We ran PBEsol on a N dopant on an O site (N_O) (site 3 of 5) in monoclinic Li2H2SeO5 (space group No. 4) (10% N-doped) and found that its lattice constant a is 5.605 Å, its lattice constant b is 4.996 Å, its lattice constant c is 8.571 Å, its mean distance from the doped site to its nearest neighbour is 1.738 Å and its change in volume per atom is 2.022 %. When a sheet of WSSe (space group R3m) (1 layer) is calculated with r2SCAN (remark: doubtful), the mean electron mass is 0.36 electron masses. When tetragonal Ti2MnCo (space group No. 123) is calculated with MACE-MPA-0 (machine-learned potential), the elastic constant C44 is 65.93 GPa. We ran PBE+D3(BJ) on a two-dimensional (2D) nanosheet of trigonal ordered Hf0.75Ti0.25S2 (space group No. 164) (number of layers: 3) and found that its ionization potential is 6.17 eV. We ran PBEsol on the monoclinic Co3Ni2 (001) surface (space group No. 12) (7.7 Å thick layer) and found that its work function is 4.55 eV. When monoclinic Sc2TiSiO7 (space group No. 8) is calculated with RPBE (remark: doubtful), the hole mass (harmonic mean over directions) is 4.835 m_e. We ran CHGNet 0.3.0 (machine-learned potential) on the monoclinic LaY3O6 (010) surface (space group No. 8) (7.3 Å thick layer) and found that its surface energy is 0.84 J/m². When the neutral Ti vacancy (V_Ti) (site 2 of 2) in trigonal ordered Hf0.25Zr0.25Ti0.5S2 (space group No. 156) (36-atom supercell, referenced to the pure elements) is calculated with PBE (remark: doubtful: it includes the strain energy of another functional's geometry), the defect formation energy is 5.28 eV. We ran PET-OMAD-S (machine-learned potential) on trigonal Ti3CN2 (space group No. 164) and found that its lowest optical phonon at the zone centre (negative if imaginary) is 189.7 cm⁻¹. We ran PET-MAD-S 1.6 (machine-learned potential) on hexagonal TaMoCN (space group No. 187) and found that its energy of formation is -0.57 eV per atom. When monoclinic Hf2ZrS4Te2 (space group No. 12) is calculated with r2SCAN (remark: doubtful: it includes the strain energy of another functional's geometry), the energy of formation is -1.54 eV per atom. As measured, SiO2 (phase not stated) has a mean surface energy of 0.3 J/m². We ran PBEsol on the orthorhombic SiO2 (110) surface (space group No. 20) (4.4 Å thick layer) and found that its surface energy is 0.54 J/m². We ran HSE06@PBE on the monoclinic YNbO4 (001) surface (space group No. 13) (5.3 Å thick layer) and found that its electron affinity is 2.38 eV. When hexagonal PtPdSi (space group No. 189) is calculated with r2SCAN, the density of states within about 0.2 eV of the Fermi level is 0.179 states/eV per atom. We ran PBEsol on fcc Al and found that its density of states within about 0.4 eV of the Fermi level is 0.402 states/eV per atom. When neutral W on the Mo site (W_Mo) (site 2 of 2) in orthorhombic ordered W0.5Mo0.5S1.5Te0.5 (space group No. 44) (24-atom supercell, referenced to the pure elements) is calculated with PBE+D3(BJ), the defect formation energy is 0.16 eV.